## MoTe2 (molybdenum ditelluride) (space group P-6m2), negative charge carriers (e⁻)
r²SCAN + spin-orbit coupling results
remark: The undoped crystal's own electrons and holes change the coefficient by 10 μV/K or more up to 10¹⁹ per cm³ at 900 K, and the second set's often at heavier doping and lower temperature too. Those values hang on the gap, and on giving electrons and holes the same relaxation time. r2SCAN usually makes a gap too narrow. HSE06 gives these bands a gap of 1.17 eV
Seebeck coefficient at 600 K and a carrier concentration of 1e+18 cm⁻³: -702 μV K⁻¹
Seebeck coefficient at 600 K and a carrier concentration of 1e+19 cm⁻³: -506 μV K⁻¹
Seebeck coefficient at 600 K and a carrier concentration of 1e+20 cm⁻³: -311 μV K⁻¹
Seebeck coefficient at 600 K and a carrier concentration of 1e+21 cm⁻³: -138 μV K⁻¹

## half-Heusler MgCuBi (space group F-43m), free holes
HSE06 + spin-orbit coupling results
Seebeck coefficient at 600 K and a carrier concentration of 1e+18 cm⁻³: -5 μV K⁻¹
Seebeck coefficient at 600 K and a carrier concentration of 1e+19 cm⁻³: -5 μV K⁻¹
Seebeck coefficient at 600 K and a carrier concentration of 1e+20 cm⁻³: -5 μV K⁻¹
Seebeck coefficient at 600 K and a carrier concentration of 1e+21 cm⁻³: -1 μV K⁻¹

## Cu2MgSn3S8 (space group R-3m), free holes
r²SCAN + spin-orbit coupling results
remark: The undoped crystal's own electrons and holes change the coefficient by 10 μV/K or more up to 10¹⁸ per cm³ at 600 K and up to 10¹⁹ at 900 K, and the second set's often at heavier doping and lower temperature too. Those values, of which some even have their sign reversed, hang on the gap, and on giving electrons and holes the same relaxation time. r2SCAN usually makes a gap too narrow. HSE06 gives these bands a gap of 1.40 eV
Seebeck coefficient at 600 K and a carrier concentration of 1e+18 cm⁻³: 723 μV K⁻¹
Seebeck coefficient at 600 K and a carrier concentration of 1e+19 cm⁻³: 577 μV K⁻¹
Seebeck coefficient at 600 K and a carrier concentration of 1e+20 cm⁻³: 379 μV K⁻¹
Seebeck coefficient at 600 K and a carrier concentration of 1e+21 cm⁻³: 181 μV K⁻¹

## Sr6TeSe3S2 (space group C2/m), free holes
HSE06 + spin-orbit coupling results
Seebeck coefficient at 600 K and a carrier concentration of 1e+18 cm⁻³: 543 μV K⁻¹
Seebeck coefficient at 600 K and a carrier concentration of 1e+19 cm⁻³: 347 μV K⁻¹
Seebeck coefficient at 600 K and a carrier concentration of 1e+20 cm⁻³: 168 μV K⁻¹
Seebeck coefficient at 600 K and a carrier concentration of 1e+21 cm⁻³: 49 μV K⁻¹

## La3Si2O8Cl (space group C2/c), negative charge carriers (e⁻)
r²SCAN + spin-orbit coupling results
remark: The electrons are so heavy that they may hop rather than move in bands, which the calculation assumes
Seebeck coefficient at 600 K and a carrier concentration of 1e+18 cm⁻³: -841 μV K⁻¹
Seebeck coefficient at 600 K and a carrier concentration of 1e+19 cm⁻³: -643 μV K⁻¹
Seebeck coefficient at 600 K and a carrier concentration of 1e+20 cm⁻³: -444 μV K⁻¹
Seebeck coefficient at 600 K and a carrier concentration of 1e+21 cm⁻³: -244 μV K⁻¹

## Cu2Al2Se3S (space group C2), electrons
r²SCAN + spin-orbit coupling results
Seebeck coefficient at 600 K and a carrier concentration of 1e+18 cm⁻³: -369 μV K⁻¹
Seebeck coefficient at 600 K and a carrier concentration of 1e+19 cm⁻³: -184 μV K⁻¹
Seebeck coefficient at 600 K and a carrier concentration of 1e+20 cm⁻³: -72 μV K⁻¹

## In7Te10 (space group R32), negative charge carriers (e⁻)
HSE06 results
Seebeck coefficient at 600 K and a carrier concentration of 1e+18 cm⁻³: -644 μV K⁻¹
Seebeck coefficient at 600 K and a carrier concentration of 1e+19 cm⁻³: -448 μV K⁻¹
Seebeck coefficient at 600 K and a carrier concentration of 1e+20 cm⁻³: -260 μV K⁻¹
Seebeck coefficient at 600 K and a carrier concentration of 1e+21 cm⁻³: -81 μV K⁻¹

## Rh(SO4)F (space group P-1), negative charge carriers (e⁻)
HSE06 + spin-orbit coupling results
Seebeck coefficient at 600 K and a carrier concentration of 1e+18 cm⁻³: -790 μV K⁻¹
Seebeck coefficient at 600 K and a carrier concentration of 1e+19 cm⁻³: -592 μV K⁻¹
Seebeck coefficient at 600 K and a carrier concentration of 1e+20 cm⁻³: -394 μV K⁻¹
Seebeck coefficient at 600 K and a carrier concentration of 1e+21 cm⁻³: -198 μV K⁻¹

## W3Te2Se4 (space group P-6m2), free holes
r²SCAN + spin-orbit coupling results
remark: The undoped crystal's own electrons and holes change the coefficient by 10 μV/K or more up to 10¹⁸ per cm³ at 600 K and up to 10¹⁹ at 900 K, and the second set's often at heavier doping and lower temperature too. Those values, of which some even have their sign reversed, hang on the gap, and on giving electrons and holes the same relaxation time. r2SCAN usually makes a gap too narrow. HSE06 gives these bands a gap of 0.77 eV
Seebeck coefficient at 600 K and a carrier concentration of 1e+18 cm⁻³: 280 μV K⁻¹
Seebeck coefficient at 600 K and a carrier concentration of 1e+19 cm⁻³: 315 μV K⁻¹
Seebeck coefficient at 600 K and a carrier concentration of 1e+20 cm⁻³: 139 μV K⁻¹
Seebeck coefficient at 600 K and a carrier concentration of 1e+21 cm⁻³: 93 μV K⁻¹

## scrutinyite (lead dioxide), free holes
r²SCAN + spin-orbit coupling results
remark: The undoped crystal's own electrons and holes change the coefficient by 10 μV/K or more up to 10²¹ per cm³ at 300 K, up to 10²¹ at 600 K and up to 10²¹ at 900 K, and the second set's often at heavier doping and lower temperature too. Those values, of which some even have their sign reversed, hang on the overlap, and on giving electrons and holes the same relaxation time. r2SCAN can close a real gap
Seebeck coefficient at 600 K and a carrier concentration of 1e+18 cm⁻³: -59 μV K⁻¹
Seebeck coefficient at 600 K and a carrier concentration of 1e+19 cm⁻³: -58 μV K⁻¹
Seebeck coefficient at 600 K and a carrier concentration of 1e+20 cm⁻³: -44 μV K⁻¹
Seebeck coefficient at 600 K and a carrier concentration of 1e+21 cm⁻³: 112 μV K⁻¹

## BaCuScTe3 (space group Cmcm), free holes
HSE06 + spin-orbit coupling results
Seebeck coefficient at 600 K and a carrier concentration of 1e+18 cm⁻³: 449 μV K⁻¹
Seebeck coefficient at 600 K and a carrier concentration of 1e+19 cm⁻³: 264 μV K⁻¹
Seebeck coefficient at 600 K and a carrier concentration of 1e+20 cm⁻³: 124 μV K⁻¹

## Nb3Sb2Te5 (space group I-43m), electrons
r²SCAN + spin-orbit coupling results
remark: The undoped crystal's own electrons and holes change the coefficient by 10 μV/K or more up to 10¹⁹ per cm³ at 900 K, and the second set's often at heavier doping and lower temperature too. Those values hang on the gap, and on giving electrons and holes the same relaxation time. r2SCAN usually makes a gap too narrow. HSE06 gives these bands a gap of 1.17 eV
Seebeck coefficient at 600 K and a carrier concentration of 1e+18 cm⁻³: -671 μV K⁻¹
Seebeck coefficient at 600 K and a carrier concentration of 1e+19 cm⁻³: -474 μV K⁻¹
Seebeck coefficient at 600 K and a carrier concentration of 1e+20 cm⁻³: -281 μV K⁻¹
Seebeck coefficient at 600 K and a carrier concentration of 1e+21 cm⁻³: -98 μV K⁻¹

## AgCuGeSe3 (space group Cc), negative charge carriers (e⁻)
HSE06 + spin-orbit coupling results
Seebeck coefficient at 600 K and a carrier concentration of 1e+18 cm⁻³: -269 μV K⁻¹
Seebeck coefficient at 600 K and a carrier concentration of 1e+19 cm⁻³: -126 μV K⁻¹
Seebeck coefficient at 600 K and a carrier concentration of 1e+20 cm⁻³: -75 μV K⁻¹

## SrCaAs2O7 (space group P-1), free holes
r²SCAN + spin-orbit coupling results
remark: The holes are so heavy that they may hop rather than move in bands, which the calculation assumes
Seebeck coefficient at 600 K and a carrier concentration of 1e+18 cm⁻³: 815 μV K⁻¹
Seebeck coefficient at 600 K and a carrier concentration of 1e+19 cm⁻³: 617 μV K⁻¹
Seebeck coefficient at 600 K and a carrier concentration of 1e+20 cm⁻³: 418 μV K⁻¹
Seebeck coefficient at 600 K and a carrier concentration of 1e+21 cm⁻³: 219 μV K⁻¹

## C12H21N2NaS (space group P-1), electrons
HSE06 + spin-orbit coupling results
remark: The electrons are so heavy that they may hop rather than move in bands, which the calculation assumes
Seebeck coefficient at 600 K and a carrier concentration of 1e+18 cm⁻³: -742 μV K⁻¹
Seebeck coefficient at 600 K and a carrier concentration of 1e+19 cm⁻³: -544 μV K⁻¹
Seebeck coefficient at 600 K and a carrier concentration of 1e+20 cm⁻³: -345 μV K⁻¹
Seebeck coefficient at 600 K and a carrier concentration of 1e+21 cm⁻³: -144 μV K⁻¹

## CuBSeS (space group Cc), holes
HSE06 + spin-orbit coupling results
Seebeck coefficient at 600 K and a carrier concentration of 1e+18 cm⁻³: 538 μV K⁻¹
Seebeck coefficient at 600 K and a carrier concentration of 1e+19 cm⁻³: 344 μV K⁻¹
Seebeck coefficient at 600 K and a carrier concentration of 1e+20 cm⁻³: 174 μV K⁻¹
Seebeck coefficient at 600 K and a carrier concentration of 1e+21 cm⁻³: 88 μV K⁻¹

## wadsleyite (Mg2SiO4) (space group Imma), holes
HSE06 + spin-orbit coupling results
Seebeck coefficient at 600 K and a carrier concentration of 1e+18 cm⁻³: 738 μV K⁻¹
Seebeck coefficient at 600 K and a carrier concentration of 1e+19 cm⁻³: 540 μV K⁻¹
Seebeck coefficient at 600 K and a carrier concentration of 1e+20 cm⁻³: 340 μV K⁻¹
Seebeck coefficient at 600 K and a carrier concentration of 1e+21 cm⁻³: 135 μV K⁻¹

## Ba2Bi2O5 (space group P4/mmm), free holes
r²SCAN + spin-orbit coupling results
remark: The undoped crystal's own electrons and holes change the coefficient by 10 μV/K or more up to 10²⁰ per cm³ at 300 K, up to 10²⁰ at 600 K and up to 10²⁰ at 900 K, and the second set's often at heavier doping and lower temperature too. Those values, of which some even have their sign reversed, hang on the overlap, and on giving electrons and holes the same relaxation time. r2SCAN can close a real gap. HSE06 gives these bands no gap
Seebeck coefficient at 600 K and a carrier concentration of 1e+18 cm⁻³: -25 μV K⁻¹
Seebeck coefficient at 600 K and a carrier concentration of 1e+19 cm⁻³: -25 μV K⁻¹
Seebeck coefficient at 600 K and a carrier concentration of 1e+20 cm⁻³: -21 μV K⁻¹
Seebeck coefficient at 600 K and a carrier concentration of 1e+21 cm⁻³: 22 μV K⁻¹

## CuHg2AlS4 (space group I-4), free holes
r²SCAN + spin-orbit coupling results
remark: The undoped crystal's own electrons and holes change the coefficient by 10 μV/K or more up to 10¹⁹ per cm³ at 600 K and up to 10²⁰ at 900 K, and the second set's often at heavier doping and lower temperature too. Those values, of which some even have their sign reversed, hang on the gap, and on giving electrons and holes the same relaxation time. r2SCAN usually makes a gap too narrow. HSE06 gives these bands a gap of 1.33 eV
Seebeck coefficient at 600 K and a carrier concentration of 1e+18 cm⁻³: 131 μV K⁻¹
Seebeck coefficient at 600 K and a carrier concentration of 1e+19 cm⁻³: 528 μV K⁻¹
Seebeck coefficient at 600 K and a carrier concentration of 1e+20 cm⁻³: 347 μV K⁻¹
Seebeck coefficient at 600 K and a carrier concentration of 1e+21 cm⁻³: 169 μV K⁻¹

## Sr2InNbO6 (space group P21/c), negative charge carriers (e⁻)
r²SCAN + spin-orbit coupling results
Seebeck coefficient at 600 K and a carrier concentration of 1e+18 cm⁻³: -778 μV K⁻¹
Seebeck coefficient at 600 K and a carrier concentration of 1e+19 cm⁻³: -580 μV K⁻¹
Seebeck coefficient at 600 K and a carrier concentration of 1e+20 cm⁻³: -385 μV K⁻¹
Seebeck coefficient at 600 K and a carrier concentration of 1e+21 cm⁻³: -209 μV K⁻¹

## HgC12N6H8Br2 (space group P-1), free holes
HSE06 + spin-orbit coupling results
Seebeck coefficient at 600 K and a carrier concentration of 1e+18 cm⁻³: 699 μV K⁻¹
Seebeck coefficient at 600 K and a carrier concentration of 1e+19 cm⁻³: 501 μV K⁻¹
Seebeck coefficient at 600 K and a carrier concentration of 1e+20 cm⁻³: 303 μV K⁻¹
Seebeck coefficient at 600 K and a carrier concentration of 1e+21 cm⁻³: 111 μV K⁻¹

## CdI2-type hafnium disulfide, free holes
r²SCAN + spin-orbit coupling results
remark: The undoped crystal's own electrons and holes change the coefficient by 10 μV/K or more up to 10¹⁸ per cm³ at 900 K, and the second set's often at heavier doping and lower temperature too. Those values hang on the gap, and on giving electrons and holes the same relaxation time. r2SCAN usually makes a gap too narrow. HSE06 gives these bands a gap of 1.84 eV
Seebeck coefficient at 600 K and a carrier concentration of 1e+18 cm⁻³: 651 μV K⁻¹
Seebeck coefficient at 600 K and a carrier concentration of 1e+19 cm⁻³: 453 μV K⁻¹
Seebeck coefficient at 600 K and a carrier concentration of 1e+20 cm⁻³: 256 μV K⁻¹
Seebeck coefficient at 600 K and a carrier concentration of 1e+21 cm⁻³: 95 μV K⁻¹

## Bi3O2S3 (space group I4/mmm), negative charge carriers (e⁻)
r²SCAN + spin-orbit coupling results
remark: The undoped crystal's own electrons and holes change the coefficient by 10 μV/K or more up to 10¹⁹ per cm³ at 300 K, up to 10¹⁹ at 600 K and up to 10²⁰ at 900 K, and the second set's often at heavier doping and lower temperature too. Those values hang on the gap, and on giving electrons and holes the same relaxation time. r2SCAN usually makes a gap too narrow. HSE06 gives these bands a gap of 0.36 eV
Seebeck coefficient at 600 K and a carrier concentration of 1e+18 cm⁻³: -105 μV K⁻¹
Seebeck coefficient at 600 K and a carrier concentration of 1e+19 cm⁻³: -115 μV K⁻¹
Seebeck coefficient at 600 K and a carrier concentration of 1e+20 cm⁻³: -105 μV K⁻¹

## La2ReO5 (space group I4/m), holes
r²SCAN + spin-orbit coupling results
remark: The undoped crystal's own electrons and holes change the coefficient by 10 μV/K or more up to 10¹⁹ per cm³ at 900 K, and the second set's often at heavier doping and lower temperature too. Those values hang on the gap, and on giving electrons and holes the same relaxation time. r2SCAN usually makes a gap too narrow. HSE06 gives these bands a gap of 1.98 eV
Seebeck coefficient at 600 K and a carrier concentration of 1e+18 cm⁻³: 780 μV K⁻¹
Seebeck coefficient at 600 K and a carrier concentration of 1e+19 cm⁻³: 582 μV K⁻¹
Seebeck coefficient at 600 K and a carrier concentration of 1e+20 cm⁻³: 383 μV K⁻¹
Seebeck coefficient at 600 K and a carrier concentration of 1e+21 cm⁻³: 178 μV K⁻¹